We ran optB88-vdW//rev-vdW-DF2 on the reaction ScCp2Cl(g) + 5/2 Si2Cl6(g) → ScSi(s) + 4 SiCl4(g) + 5 C2H2(g) (remark: this method missed its lab check, putting depositions too far uphill) and found that its E_elec(products) − E_elec(reactants) is 12.10 eV, its reaction free energy ΔG(T = 200 °C, pi = 1 bar for each gas) is 7.57 eV, its reaction free energy ΔG(T = 300 °C, pi = 1 bar for each gas) is 6.75 eV and its reaction free energy ΔG(T = 400 °C, pi = 1 bar for each gas) is 5.92 eV.

When a shorted capacitor of polar (Pca21) Hf0.5Zr0.5O2 (001) between Ti-ended TiN(111) electrodes (8 cation planes thick, ordered alloy, rock-salt TiN strained to fit the film, abrupt single-domain model, polarization counted from cubic fluorite, with 1 O added for each outermost cation at its top interface, polarized toward the top interface) is calculated with LDA on r²SCAN+rVV10 geometries (remark: not checked against measurements; a band edge is near the Fermi level in r2SCAN+rVV10, so carriers may spill into the film; electrons in the film probably pin an interface's barrier; the reference film became distorted at an interface), the ΔΦBn (top interface, vs. stoichiometric interface) is -0.03 eV.

When an adlayer of CN on Al/Cu-terminated θ-CuAl2(101) (1.41 nm² cell) is calculated with r²SCAN+rVV10//rev-vdW-DF2 (remark: not checked against measurements), the E_f/adsorbate (mean) at 0.7 per nm², gas references CH4, NH3 and H2 is 2.56 eV.

We ran PW6B95-D3(BJ)//ωB97X-D3(BJ) on the reactant complex of the gas-phase protolysis WH2Cp2 + CH3C(O)OH → WH(CH3C(O)O)Cp2 + H2 (calculated as a singlet) (remark: not checked against measurements) and found that its ΔH_298 with respect to the isolated reactants is -36.5 kJ mol⁻¹.

When a free-standing 1.83 nm thick (100) film of TaP (I41md) (11 atomic layers) is calculated with PBEsol on rescaled r²SCAN geometries (remark: this method missed its lab check on elements' work functions), the work function Φ is 4.77 eV.

We ran PBE0-D3(BJ)/SMD//B3LYP-D4 on hydrolytic cleavage of the silicon–germanium bond of the SiGe model compound Si(GeH3)(OH)2-GeH3 by H2O in an aqueous medium (no added explicit waters, c(etchant) = 1 mol dm⁻³, adduct-free direct pathway) (remark: this method missed its lab check) and found that its G(reactant complex) − G(separated reactants) at 25 °C is 3.0 kJ mol⁻¹, its free energy of activation (ΔG‡) measured from the separate reactants for Si-Ge bond rupture accompanied by Si-O bond formation and hydrogen transfer at 25 °C is 128.1 kJ mol⁻¹ and its ΔG of the product complex vs. separated reactants (25 °C) is -74.5 kJ mol⁻¹.

When the reaction Y-O-H* + Ti(OMe)4 → Y-O-Ti(OMe)3* + MeOH (next cycle's ligand exchange; following O-H* + YCp3 → O-Y(C5H5)2* + CpH and then O-Y(C5H5)2* + H2O → O-Y(C5H5)(OH)* + CpH and then O-Y(C5H5)(OH)* + H2O → O-Y(OH)2* + CpH; the grafted Y is bonded to three O and one OH of the surface) on α-cristobalite SiO2(101) surface with 4.9 single silanol groups/nm² (slab area 1.63 nm² per cell) is calculated with transition-state theory on r²SCAN+rVV10 (remark: this method missed its lab check on barriers; a surface group had already gained or lost an atom, unlike in the equation; the products lie above the transition state; the reference surface relaxed to a lower form; the starting fragment isn't quite the equation's), the log10 surface reaction rate constant (s⁻¹, from the adsorbed state, 100 °C) is 1.4, the log10 surface reaction rate constant (s⁻¹, from the adsorbed state, 200 °C) is 3.8, the log10 surface reaction rate constant (s⁻¹, from the adsorbed state, 300 °C) is 5.3 and the log10 surface reaction rate constant (s⁻¹, from the adsorbed state, 400 °C) is 6.4.

When GaN:Zn,Zr (16.7 and 16.7 cat%, respectively), layered hexagonal structure with the layers fixed flat (in-plane lattice fixed to that of wurtzite (0001) at +2% biaxial strain, one Ga32Zn8Zr8N48 special quasirandom structure) is calculated with r²SCAN+rVV10, the cell volume normalized per cation site is 23.26 Å³, the axial ratio is 1.452 and the mean of the two in-plane normal stresses (positive in tension) is -7.1 GPa.